DFT results

PBEsol predicts that CHfNZr in R3m, #160 has a mean atomic volume of 12 Å3/atom.
PBE predicts that the (112̄0) facet of Al₂In₃P₅ in R3m, #160 (4.0 Å thick film) (remark: doubtful: it includes the strain energy of another functional's geometry) has a surface energy σ of 0.6 J m-2.
r²SCAN gives hexagonal close-packed Ru an electronic density of states near the Fermi level (within about 0.4 eV) of 0.783 states/eV per atom.
HSE06@PBE predicts that the (010) surface of Ge2STe in Cm (4.0 Å film) has a theoretical energy gap of 1.5 eV.
PBE predicts that TiSnSe in P3m1 has an electronic density of states near the Fermi level (within about 0.4 eV) of 0.620 states/eV per atom.
PBE predicts that the (001) surface of rock-salt ZnO in Fm-3m (6.5 Å film) has an IP of 5.2 eV. Measurements on ZnO (P63mc) find an ionisation energy of 8 eV (approximate).
LDA gives a sheet of HfZrS2Se2 in Cm (1 layer) an electron affinity χ of 5.4 eV.
GLLB-SC predicts that the (11-20) surface of GaBAs2 in R3m (3.7 Å film) has a theoretical direct band gap of 2.391 eV.
RPBE gives the (010) facet of Au₃Pt in C2/m, #12 (8.5 Å thick film) (remark: doubtful: it includes the strain energy of another functional's geometry) a surface energy σ of 1.2 J m-2.
PBEsol predicts that a vanadium dopant on a titanium site (4-fold site) in O₄TiZr in Cm, #8 (25% V substitution) has a unit-cell edge length a of 12.63 Å, a b lattice parameter of 3.901 Å, a lattice parameter c of 9.038 Å, a mean dopant-site bond length (CN = 4) of 1.906 Å and a change in cell volume per atom of -0.473 %.
LAK predicts that PdPtSi in C2/m, #12 has an electronic density of states near the Fermi level (within about 0.4 eV) of 0.317 states/eV per atom.
PBE gives the (110) facet of AuIrMn₂ in P4/mmm, #123 (4.0 Å thick film) (remark: not the ground state) a work function φ of 4.4 eV.
PET-MAD-S 1.6 (machine-learned potential) gives BrClTl₂ in R3̄m, #166 a bulk elastic modulus of 20 GPa.
r2SCAN+D3(BJ) gives the point defect Sb_Te (site 2 of 2) in Mo₂SSe₂Te in P3m1, #156 (substituted fraction x = 1/6) a ΔE_sub of 0.9 eV.
PBE gives the point defect S_N (site 2 of 6) in AlGa₄N₆Sc in Cm, #8 (substituted fraction x = 1/18) a ΔE_sub of 2.7 eV.
PBEsol gives the (10-10) surface of InGaS3 in R32 (7.4 Å film) an electron affinity χ of 4.8 eV.
PBEsol predicts that CaCdO₈S₂ in Amm2, #38 has a bulk elastic modulus of 74 GPa.
PBE gives the (100) facet of AgCuNiSn in Pmn2₁, #31 (8.7 Å thick film) a work function φ of 4.5 eV.
GLLB-SC gives a 2D sheet of S₄Se₂W₃ in Cm, #8 (2-layer stack) a theoretical energy gap of 1.6 eV.
PBE gives the neutral point defect V_Al in alpha-AlNaO₂ in R3̄m, #166 (+1.2% biaxial strain in the (0001) plane of the ordered structure, 28-atom supercell) an avg. 1NN radial relaxation around the defect (+ outward, − inward) of 0.186 Å and a largest displacement magnitude among host-lattice atoms of 0.200 Å.
PBE+D3(BJ) gives β-N₄Si₃ in P6₃/m, #176 a theoretical widest band gap in the vicinity of the Fermi level of 4.308 eV and a theoretical occupied-unoccupied gap of 4.308 eV. Experimentally, N4Si3 (γ, spinel, Fd-3m) has a band gap of 5.05 eV (direct).
LDA predicts that the point defect Sc_Mo in 2H-MoS₂ in P6₃/mmc, #194 (substituted fraction x = 1/8) (remark: doubtful) has a net spin magnetic moment per cell of 0.001 μ_B and a largest local magnetic moment (spin contribution) of 0.000 μ_B.
LDA gives the point defect Ga_Ge in AlGeKO₄ in P31c, #159 (substituted fraction x = 1/6) a net spin magnetic moment per cell of 1 μ_B and a largest local magnetic moment (spin contribution) of 0.195 μ_B.
PBE+D3(BJ) gives a 2D sheet of MoSSe in Cm, #8 (1-layer slab) a theoretical direct band gap of 1.593 eV.